First-principles data

A (110)-oriented surface of cubic AgAl₂Pd in Fm3̄m, cubic (6.6-Å-thick slab) was studied in DFT (r2SCAN) (remark: doubtful: it includes the strain energy of another functional's geometry), where its surface energy γ equals 1.05 J m-2.
The (010) surface of LiInSe2 in Pna21 (8.4 Å film) was studied in rev-vdW-DF2 (remark: doubtful: it includes the strain energy of another functional's geometry), where its surface energy γ equals 0.47 J m-2.
Within DFT (PBEsol), a (112̄0)-oriented surface of trigonal ordered Cd₀.₅Hg₀.₅Te in P3m1, trigonal (6.9-Å-thick slab) is found to have a surface energy γ of 0.21 J m-2.
Within DFT (PBEsol), a (100)-oriented surface of titanium(IV) oxide-II (9.1-Å-thick slab) is found to have a surface energy γ of 1.30 J m-2. Experiment gives TiO2 (rutile, P42/mnm) a mean surface energy of 2.2 J/m² (calorimetry).
A (100)-oriented surface of orthorhombic ordered Zr₀.₅Ti₀.₅Si in Pmn2₁, orthorhombic (5.6-Å-thick slab) was studied in PET-OMat-S (machine-learned potential), where its surface energy γ equals 1.79 J m-2.
Within DFT (r2SCAN), a (001)-oriented surface of rutile-type zinc(II) fluoride (4.7-Å-thick slab) is found to have a surface energy γ of 0.92 J m-2.
Within DFT (r2SCAN), a (100)-oriented surface of orthorhombic ordered In₀.₈Ga₀.₂Sb in Imm2, orthorhombic (9.1-Å-thick slab) (remark: doubtful: it includes the strain energy of another functional's geometry) is found to have a surface energy γ of 0.45 J m-2.
A (100)-oriented surface of tetragonal CaMnSi in P4/nmm, tetragonal (7.9-Å-thick slab) was studied in RPBE (remark: doubtful: it includes the strain energy of another functional's geometry), where its surface energy γ equals 1.18 J m-2.
A (100)-oriented surface of monoclinic diindium trioxide (In₂O₃) in C2/m, monoclinic (6.4-Å-thick slab) was studied in DFT (PBE), where its surface energy γ equals 0.49 J m-2.
The (110) surface of Co2Cu2Al in Imm2 (8.3 Å film) was studied in DFT (r2SCAN) (remark: doubtful: it includes the strain energy of another functional's geometry), where its surface energy γ equals 1.65 J m-2.
Within MS2, a (110)-oriented surface of orthorhombic PdSi₂Ti in Pmc2₁, orthorhombic (8.8-Å-thick slab) (remark: doubtful: it includes the strain energy of another functional's geometry) is found to have a surface energy γ of 1.13 J m-2.
Within PET-OMat-S (machine-learned potential), a (112̄0)-oriented surface of trigonal AuPdSn₂ in P3̄m1, trigonal (8.5-Å-thick slab) is found to have a surface energy γ of 0.64 J m-2.
Within MACE-MPA-0 (machine-learned potential), a (001)-oriented surface of rock salt zirconium(III) nitride in Fm3̄m, cubic (9.1-Å-thick slab) is found to have a surface energy γ of 1.38 J m-2.
Within DFT (LDA), the (110) surface of β-HgS in F-43m (16.6 Å film) (remark: doubtful: it includes the strain energy of another functional's geometry) is found to have a surface energy γ of 0.33 J m-2.
Within PET-OMat-S (machine-learned potential), a (110)-oriented surface of tetragonal ordered Sn₀.₅Ge₀.₅Se₀.₅Te₀.₅ in P4mm, tetragonal (11.8-Å-thick slab) is found to have a surface energy γ of 0.10 J m-2.
The (110) surface of AlN in F-43m (13.9 Å film) was studied in DFT (PBE) (remark: doubtful: it includes the strain energy of another functional's geometry), where its surface energy γ equals 2.30 J m-2.
A (112̄0)-oriented surface of wurtzite gallium monophosphide (9.6-Å-thick slab) was studied in SevenNet-0 (machine-learned potential), where its surface energy γ equals 0.65 J m-2. In the lab, GaP (F-43m) shows a surface energy of 1.5 J/m² (single crystal, (110) face, indentation bend fracture).
Within DFT (PBE), the (10-10) surface of NbMn in R-3m (4.3 Å film) (remark: doubtful) is found to have a surface energy γ of 2.12 J m-2.
Within DFT (PBEsol), a (010)-oriented surface of monoclinic Al₂GeO₇Si in Cm, monoclinic (3.9-Å-thick slab) is found to have a surface energy γ of 2.19 J m-2.
Within PET-OMat-S (machine-learned potential), the (100) surface of ThCr2Si2-type BaPd2As2 in I4/mmm (6.8 Å film) is found to have a surface energy γ of 0.57 J m-2.
Within DFT (PBEsol), the (001) surface of Mn in Fm-3m (7.0 Å film) (remark: doubtful) is found to have a surface energy γ of 4.15 J m-2.
Within PBEsol+D3(BJ), the (100) surface of BaSeS3 in P21/m (16.3 Å film) (remark: doubtful: it includes the strain energy of another functional's geometry) is found to have a surface energy γ of 0.54 J m-2.
Within DFT (PBE), a (0001)-oriented surface of hexagonal germanium(IV) oxide (7.7-Å-thick slab) is found to have a surface energy γ of 0.82 J m-2.
Within DFT (LDA), the (0001) surface of delta-Ni2Al3 in P-3m1 (14.8 Å film) (remark: doubtful: it includes the strain energy of another functional's geometry) is found to have a surface energy γ of 1.96 J m-2.
Within DFT (LDA), a (110)-oriented surface of tetragonal CN₄Zr₅ in I4/mmm, tetragonal (9.2-Å-thick slab) (remark: doubtful: it includes the strain energy of another functional's geometry) is found to have a surface energy γ of 1.84 J m-2.
Within DFT (PBEsol), the (010) surface of Zn5SSe3Te in Imm2 (6.0 Å film) is found to have a surface energy γ of 0.43 J m-2.
A (010)-oriented surface of orthorhombic ordered Ga₀.₆Al₀.₄As₀.₈Sb₀.₂ in Imm2, orthorhombic (6.2-Å-thick slab) was studied in DFT (PBEsol) (remark: doubtful: it includes the strain energy of another functional's geometry), where its surface energy γ equals 0.74 J m-2.
Within DFT (PBE), the (110) surface of MgTe in F-43m (4.6 Å film) is found to have a surface energy γ of 0.27 J m-2.
Within DFT (PBEsol), a (010)-oriented surface of orthorhombic ordered Zr₀.₅Ti₀.₅C in Pmmn, orthorhombic (6.8-Å-thick slab) is found to have a surface energy γ of 1.76 J m-2.
Within DFT (LDA), a (100)-oriented surface of tetragonal Pt₂Si₂Th in P4/nmm, tetragonal (6.4-Å-thick slab) (remark: doubtful: it includes the strain energy of another functional's geometry) is found to have a surface energy γ of 1.80 J m-2.
The (11-20) surface of GaAlN2 in P3m1 (4.7 Å film) was studied in DFT (PBEsol), where its surface energy γ equals 2.22 J m-2.
A (100)-oriented surface of tetragonal FNSrZn in P4/nmm, tetragonal (5.5-Å-thick slab) was studied in DFT (r2SCAN) (remark: doubtful: it includes the strain energy of another functional's geometry), where its surface energy γ equals 0.89 J m-2.